First-principles data

We ran r2SCAN on Ta3Pd (#223) and found that its lowest optical phonon at the zone centre (negative if imaginary) is 81.72 cm⁻¹.